Calculated properties

amorphous Ga-Zn oxide (Ga:Zn = 1:2), O atom (bonded to 1 Ga and 2 Zn; 3.50 Å from the defect) at an O vacancy holding one H (charge -1; as H on metal; the missing O was bonded to 3 Ga; nearest metals Ga at 1.5 Å, Ga at 1.9 Å, Ga at 2.0 Å, Zn at 2.5 Å and Zn at 3.4 Å); HSE06 on r2SCAN geometries (remark: such values missed their lab check; a learned potential made the glass; it may ionize in a larger cell; metals trap two of the electrons, and in HSE06 such forms are almost never as stable as charge +1); ¹⁷O quadrupole coupling constant (C_Q): 5.96 MHz
amorphous In-Ga-O with In:Ga = 1:5, O atom (bonded to 3 Ga; 3.63 Å from the defect) at interstitial H (charge -1; as a hydroxyl; nearest metals Ga at 2.5 Å, Ga at 2.5 Å, Ga at 2.6 Å, Ga at 2.6 Å and Ga at 3.0 Å); r²SCAN (remark: such values missed their lab check; a learned potential made the glass; metals trap two of the electrons, and in HSE06 such forms are almost never as stable as charge +1); ¹⁷O quadrupole coupling constant (C_Q): 5.33 MHz; quadrupolar asymmetry: 0.26
In-Ga-Zn oxide (amorphous, 1:4:1 metal atomic ratio), O atom (bonded to 3 Ga at 1.82 to 1.97 Å), defect-free, quenched sample 8; HSE06 on r2SCAN geometries (remark: such values missed their lab check; a learned potential made the glass); ¹⁷O quadrupole coupling constant (C_Q): 4.15 MHz
amorphous In-Zn-O with In:Zn = 5:1, O atom (bonded to 4 In at 2.17 to 2.23 Å), defect-free, quenched sample 3; HSE06 on r2SCAN geometries (remark: such values missed their lab check; a learned potential made the glass); ¹⁷O quadrupole coupling constant (C_Q): 1.50 MHz
amorphous Ga-Zn-O with Ga:Zn = 1:1, O atom (bonded to 2 Ga and 1 Zn; 3.54 Å from the defect) at interstitial H (charge +1; as a hydroxyl; nearest metals Ga at 2.4 Å, Ga at 2.5 Å, Ga at 2.6 Å, Zn at 2.9 Å and Zn at 3.1 Å); LAK on r2SCAN geometries (remark: such values missed their lab check; a learned potential made the glass; includes a lasting rearrangement of the glass); ¹⁷O quadrupole coupling constant (C_Q): 4.81 MHz
amorphous In-Ga oxide (In:Ga = 1:1), O atom (bonded to 2 In and 2 Ga; to 2 In and 1 Ga without the defect; 3.39 Å from the defect) at an O vacancy (charge +2; the missing O was bonded to 1 In and 2 Ga; nearest metals Ga at 1.8 Å, In at 1.9 Å, Ga at 2.9 Å, Ga at 3.2 Å and In at 3.7 Å); HSE06 on r2SCAN geometries (remark: such values missed their lab check; a learned potential made the glass); ¹⁷O quadrupole coupling constant (C_Q): 2.49 MHz
amorphous In-Ga-O with In:Ga = 1:2, O atom (bonded to 3 In and 1 Ga at 1.98 to 2.37 Å), defect-free, quenched sample 7; r²SCAN (remark: such values missed their lab check; a learned potential made the glass); ¹⁷O quadrupole coupling constant (C_Q): 3.23 MHz; quadrupolar asymmetry: 0.22
amorphous Ga-Zn oxide (Ga:Zn = 5:1), O atom (bonded to 2 Ga and 1 Zn; to 2 Ga and 2 Zn without the defect; 2.64 Å from the defect) at an O vacancy (charge +2; the missing O was bonded to 2 Ga and 2 Zn; nearest metals Ga at 2.2 Å, Ga at 2.4 Å, Zn at 2.5 Å, Zn at 2.8 Å and Ga at 3.4 Å); LAK on r2SCAN geometries (remark: such values missed their lab check; a learned potential made the glass; the sign means little, as η is near 1); ¹⁷O quadrupole coupling constant (C_Q): 3.85 MHz
amorphous In-Zn-O with In:Zn = 2:1, O atom (bonded to 4 In; 3.31 Å from the defect) at interstitial H (charge +1; as a hydroxyl; nearest metals Zn at 2.4 Å, In at 2.8 Å, In at 2.8 Å, In at 2.9 Å and In at 3.2 Å); HSE06 on r2SCAN geometries (remark: such values missed their lab check; a learned potential made the glass; the sign means little, as η is near 1); ¹⁷O quadrupole coupling constant (C_Q): -2.08 MHz
amorphous In-Ga-Zn oxide (In:Ga:Zn = 2:3:1), O atom (bonded to 1 In and 2 Ga at 1.84 to 2.07 Å), defect-free, quenched sample 7; r²SCAN (remark: such values missed their lab check; a learned potential made the glass); ¹⁷O quadrupole coupling constant (C_Q): 5.73 MHz; quadrupolar asymmetry: 0.34
amorphous In-Ga-O with In:Ga = 2:1, O atom (bonded to 2 In and 1 Ga at 1.90 to 2.22 Å), defect-free, quenched sample 8; HSE06 on r2SCAN geometries (remark: such values missed their lab check; a learned potential made the glass); ¹⁷O quadrupole coupling constant (C_Q): 2.88 MHz
amorphous Ga-Zn-O with Ga:Zn = 2:1, O atom (bonded to 2 Ga and 1 Zn at 1.82 to 1.97 Å), defect-free, quenched sample 5; r²SCAN (remark: such values missed their lab check; a learned potential made the glass); ¹⁷O quadrupole coupling constant (C_Q): 3.80 MHz; quadrupolar asymmetry: 0.77
amorphous In₂O₃ (a-In₂O₃), O atom (bonded to 3 In; 3.14 Å from the defect) at an O vacancy (charge 0; the missing O was bonded to 4 In; nearest metals In at 1.9 Å, In at 2.1 Å, In at 2.3 Å, In at 2.8 Å and In at 3.9 Å); LAK on r2SCAN geometries (remark: such values missed their lab check; a learned potential made the glass; the structure isn't a minimum in HSE06; it may ionize in a larger cell); ¹⁷O quadrupole coupling constant (C_Q): 5.19 MHz
In-Ga-Zn oxide (amorphous, 1:1:2 metal atomic ratio), O atom (bonded to 1 In, 1 Ga and 1 Zn; 2.51 Å from the defect) at an O vacancy holding one H (charge -1; as H on metal; the missing O was bonded to 1 In, 1 Ga and 1 Zn; nearest metals Ga at 1.7 Å, In at 2.2 Å, Zn at 2.4 Å, Zn at 3.1 Å and Zn at 3.2 Å); HSE06 on r2SCAN geometries (remark: such values missed their lab check; a learned potential made the glass; it may ionize in a larger cell; metals trap two of the electrons, and in HSE06 such forms are almost never as stable as charge +1); ¹⁷O quadrupole coupling constant (C_Q): 5.40 MHz
a-InGaZnO₄ (low density, 4.75 g/cc), O atom (bonded to 2 In and 1 Ga; to 1 In, 1 Ga and 2 Zn without the defect; 1.73 Å from the defect) at an O vacancy (charge +2; the missing O was bonded to 3 In and 1 Ga; nearest metals In at 2.0 Å, In at 2.2 Å, Ga at 2.4 Å, In at 2.8 Å and Zn at 3.6 Å); HSE06 on r2SCAN geometries (remark: such values missed their lab check; a learned potential made the glass; includes a lasting rearrangement of the glass); ¹⁷O quadrupole coupling constant (C_Q): 4.93 MHz
amorphous In-Zn-O with In:Zn = 1:3, O atom (bonded to 2 In and 2 Zn; 3.83 Å from the defect) at interstitial H (charge +1; as a hydroxyl; nearest metals Zn at 2.3 Å, Zn at 2.4 Å, In at 2.6 Å, In at 2.8 Å and In at 2.9 Å); r²SCAN (remark: such values missed their lab check; a learned potential made the glass); ¹⁷O quadrupole coupling constant (C_Q): -1.49 MHz; quadrupolar asymmetry: 0.50